{"formula": "tetragonal ordered W₀.₅Mo₀.₅O₃", "sg": "P4/nmm, no. 129", "case": "N substituting for O (N(O)) (next to 1 W), 1-in-24 replacement", "xc": "WC", "remark": "doubtful: it includes the strain energy of another functional's geometry", "substitution energy [eV]": 4.90}
{"formula": "Li2ZnSi3", "sg": "Cm", "case": "As substituting for Si (next to 3 Li and 4 Si), 1 in 12", "xc": "PET-OMAD-S (machine-learned potential)", "substitution energy [eV]": 0.17}
{"formula": "Ni4GeSi3", "sg": "R3", "case": "Fe substituting for Ni (next to 1 Ge, 6 Ni and 6 Si), 1 in 16", "xc": "DFT-PBE", "substitution energy [eV]": -0.44}
{"formula": "MgZnSnGeO6", "sg": "R3", "case": "Al substituting for Zn, 1 in 4", "xc": "r²SCAN+rVV10", "substitution energy [eV]": -1.50}
{"formula": "tetragonal ordered NiZnSb₀.₅As₀.₅", "sg": "P4mm, no. 99", "case": "P substituting for As (P(As)), 1-in-4 replacement", "xc": "DFT-PBEsol", "substitution energy [eV]": -0.07}
{"formula": "orthorhombic ordered AlAs₀.₇₅Sb₀.₂₅", "sg": "Pmm2, no. 25", "case": "Bi substituting for Sb (Bi(Sb)), 1-in-4 replacement", "xc": "DFT-PBE", "substitution energy [eV]": 0.60}
{"formula": "icosahedral boron arsenide (AsB₆)", "case": "C substituting for B (C(B)) (next to 6 B), 1-in-24 replacement", "xc": "PBE+D3(BJ)", "remark": "doubtful: it includes the strain energy of another functional's geometry", "substitution energy [eV]": 3.01}
{"formula": "trigonal AlN₃ScY", "sg": "P3m1, no. 156", "case": "O substituting for N (O(N)) (next to 3 Al and 3 Sc), 1-in-12 replacement", "xc": "DFT-PBE", "substitution energy [eV]": -2.78}
{"formula": "tetragonal C₂Sr", "case": "Y substituting for Sr (Y(Sr)), 1-in-8 replacement", "xc": "DFT-r2SCAN", "substitution energy [eV]": -0.17}
{"formula": "rhombohedral ordered Sn₀.₅Ge₀.₅S₀.₅Te₀.₅", "sg": "R3m, no. 160", "case": "In substituting for Sn (In(Sn)), 1-in-7 replacement", "xc": "MACE-MPA-0 (machine-learned potential)", "substitution energy [eV]": 0.04}
{"formula": "rhombohedral ordered ZnGa₀.₅Al₁.₅O₄", "sg": "R-3m, no. 166", "case": "In substituting for Zn (In(Zn)), 1-in-4 replacement", "xc": "PBE+D3(BJ)", "remark": "doubtful: it includes the strain energy of another functional's geometry", "substitution energy [eV]": 2.31}
{"formula": "rhombohedral ordered MgSn₀.₅Si₀.₅O₃", "sg": "R3, no. 146", "case": "B substituting for Si (B(Si)), 1-in-4 replacement", "xc": "PET-OMat-S (machine-learned potential)", "substitution energy [eV]": 3.45}